| formula | space group | system | theory | remark | result |
|---|---|---|---|---|---|
| amorphous In-Ga mixed oxide with a molar In-to-Ga ratio of 1:1 | - | O atom (bonded to 1 In and 2 Ga; 2.91 Å from the defect) at an O vacancy holding one H (charge +1; as H on metal; the missing O was bonded to 2 In and 2 Ga; nearest metals Ga at 1.6 Å, In at 2.2 Å, In at 2.3 Å, Ga at 2.6 Å and Ga at 3.6 Å) | r2SCAN | not checked against measurements; a learned potential made the glass; without the cell's charged background, about 0.2 eV higher per unit of positive charge; with the core hole its sign may differ | ΔEB(O 1s, initial state) with respect to the pristine-film O average 0.41 eV; O 1s binding energy shift in the initial-state approximation, relative to the same atom without the defect -0.14 eV |
| out-diffusion of boron at the (110) face of tungsten | - | absorbed B (up to 2.15 Å deep) to adsorbed, each in its lowest-energy site, 1.8 atoms/nm² | r2SCAN+rVV10 + harmonic transition-state theory on rescaled rev-vdW-DF2 geometries and vibrations | not checked against measurements; a lower route may have been missed | log₁₀ rate constant (s⁻¹) at 200 °C -1.8; log₁₀ rate constant (s⁻¹) at 300 °C 0.9; log₁₀ rate constant (s⁻¹) at 400 °C 2.7 |
| bilayer of GaSe-type Ga2SeTe (Se-Ga-Ga-Te from the bottom) in AbbA AccA stacking | - | atomic planes listed from the bottom, A/B/C for anions and a/b/c for cations | r2SCAN+rVV10 | not checked against measurements | ΔE relative to AbbA BaaB stacking 74.25 meV per unit cell; interlayer distance between facing atomic planes 4.136 angstrom; electrostatic potential offset between vacuum plateaus (top minus bottom) 715.3 mV |
| VN | P-6m2 | interstitial Cl (Cl_{i}) diffusion, Cl on the N site with that N atom displaced, slowest direction, in the (001) plane | r2SCAN+rVV10 + harmonic transition-state theory on rescaled r2SCAN geometries and vibrations | not checked against measurements; the lowest interstitial has a host atom off its site, which may take a high barrier to reach; in the undisturbed crystal it would dissolve less, bind to vacancies much more strongly and perhaps move faster; the small cell strains the interstitial, raising its energy; the small cell strains the saddle, raising its energy; one saddle of the network is mostly a move of host atoms, with an assumed prefactor; a lower path may have been missed; most of the impurity would be trapped at vacancies, so a measured diffusivity would be lower | log10 of the diffusion coefficient in m²/s at 100 °C -77.2; log10 of the diffusion coefficient in m²/s at 400 °C -45.7; log10 of the diffusion coefficient in m²/s at 800 °C -31.1; apparent activation energy of the diffusion coefficient at 400 °C 5.23 eV; common logarithm of the diffusion frequency factor D₀ in m²/s at 400 °C -6.6 |
| amorphous In-Zn mixed oxide with a molar In-to-Zn ratio of 2:1 | - | In atom (bonded to 6 O; 2.64 Å from the defect) at interstitial H (charge +1; as a hydroxyl; nearest metals In at 2.6 Å, In at 2.6 Å, In at 2.7 Å, Zn at 2.8 Å and Zn at 2.9 Å) | LAK on r2SCAN geometries | such values missed their lab check, which had only other elements; a learned potential made the glass; the sign means little, as η is near 1 | ¹¹⁵In NQCC (C_Q) -112 MHz |
| uncoated rutile-phase SnO2(110) | - | ordered monolayer of the phosphonic acid C7H9O3P (R-PO(OH)2 → RPO3H* + H*, R = benzyl, H* on a surface anion), grafting density 3.11 molecules/nm², 2 per simulation cell | optB88-vdW on rev-vdW-DF2 geometries | not checked against measurements; sensitive to the slab's thickness; a proton has passed between the heads, so the equation gives their average form | energy of reaction per attached molecule starting from the unfunctionalised substrate and the gas (negative if downhill) -3.82 eV |
| Ge-Si bond breaking by OH⁻(aq) in SiGe modeled as a GeH2(SiH3)-SiH3 cluster | - | 2 more waters included explicitly, 1 mol dm⁻³ etchant, proceeds directly with no adduct | DLPNO-CCSD(T)/CBS//B3LYP-D4 plus ωB97M-V/SMD solvation | this method missed its lab check; the change with temperature is unreliable; ωB97M-V's barriers for Ge and SiGe are far above those from measured etch rates | base-10 logarithm of the per-bond Eyring rate in s⁻¹ at 80 °C and an etchant concentration of 1 mol L⁻¹ -5.1 |
| low quartz (SiO2) | - | F at an interstitial site (F_{i}), spin magnetic moments of 0 and 1 μB in charge states +1 and 0, respectively, metastable in charge state +1 | r2SCAN | the same atoms are lower as another defect; one charge would lose its carrier to a band; from an extrapolated curve; such values missed their lab check | Franck–Condon relaxation energy in charge state +1 after a vertical transition from charge state 0 1.98 eV |
| free-standing wurtzite (P6_3mc) ZnO(0001) slab with 7 cation layers | - | 2 × 2, OH⁻ and H⁺ adsorbed on the positive and negative faces respectively, 2 of each per cell, 1 Ca for Zn per 36 Å² cell in the outermost cation layer on the positive side | r2SCAN+rVV10 | this method missed its lab check | Ca segregation energy relative to the film center, negative when favorable -1.249 eV per Ca |
| zinc blende GaN with Mg on 6.25% of the cation sites and Mo on 2.08% of the cation sites | - | stress-free, one quasi-random Ga44Mg3MoN48 cell | HSE06 on r2SCAN+rVV10 geometries | not checked against measurements | energy above the wurtzite phase 13.0 meV per formula unit |
| clean Ge(001)-(2×1) apart from the reaction site | - | reaction F* + H* → HF(g) (recombinative desorption) at facing atoms of two dimer rows (Ge-F and Ge-H), lateral cell area of 2.56 nm² | rev-vdW-DF2//r2SCAN+rVV10 | not checked against measurements | reaction energy to the separated products 0.98 eV; ΔEr to the adsorbed product state, prior to desorption 0.71 eV; energy of desorption of the gaseous product 0.27 eV |
| a-InGaZnO (In:Ga:Zn = 10:1:1) | - | In atom (bonded to 5 O; 3.80 Å from the defect) at an O vacancy holding two H (charge 0; as two H on metals; the missing O was bonded to 2 Ga and 1 Zn; nearest metals Ga at 1.6 Å, Ga at 2.1 Å, Zn at 2.1 Å, Ga at 3.2 Å and In at 3.5 Å) | r2SCAN | such values missed their lab check, which had only other elements; a learned potential made the glass; includes a lasting rearrangement of the glass | ¹¹⁵In NQCC (C_Q) 276 MHz; quadrupolar asymmetry 0.14 |
| Ba-for-Al substitution at the (11-20) 180° domain wall of wurtzite-structure AlN | - | armchair 180° wall, charge state -1, A = 107 Å² per defect, wall moved as a whole and held flat | HSE06 on r2SCAN+rVV10 geometries | not checked against measurements | pristine-wall migration barrier for the same area of wall 2.017 eV |
| Al3Ta | I4/mmm | D0₂₂ type, tensile loading along [100] superimposed on 8 GPa hydrostatic pressure held fixed, remaining stresses relaxed, stress and strain referred to the pressurized reference state | PBEsol | - | Cauchy stress at 1% tensile strain 2.41 GPa; Cauchy stress at 2.5% tensile strain 5.98 GPa; Cauchy stress at 5% tensile strain 11.7 GPa; Cauchy stress at 7.5% tensile strain 16.8 GPa; Cauchy stress at 10% tensile strain 20.9 GPa; Cauchy stress at 12.5% tensile strain 23.7 GPa |
| amorphous Ga-Zn mixed oxide with a molar Ga-to-Zn ratio of 1:5 | - | Zn atom (neighbours O at 1.92, 1.96 and 1.99 Å; H at 1.61 Å; nearest metal Zn at 2.84 Å; 1.61 Å from the defect) at an O vacancy holding two H (charge 0; as two H on metals; the missing O was bonded to 4 Zn; nearest metals Zn at 1.6 Å, Zn at 2.1 Å, Zn at 2.1 Å, Zn at 2.7 Å and Zn at 3.5 Å) | r2SCAN | not checked against measurements; a learned potential made the glass; includes a lasting rearrangement of the glass; with the core hole its sign may differ | ΔEB(Zn 1s, initial state) with respect to the pristine-film Zn average 0.39 eV; Zn 1s binding energy shift in the initial-state approximation, relative to the same atom without the defect 0.46 eV |
| initially bare GaN(10-10), after adsorbing 12.2 H per nm² | - | removal of one surface atom as NH3(g), 0.99 nm² cell | r2SCAN+rVV10 | not checked against measurements; an upper bound | energy cost of removal at the easiest site found, with any ligands abstracted from the surface 3.99 eV |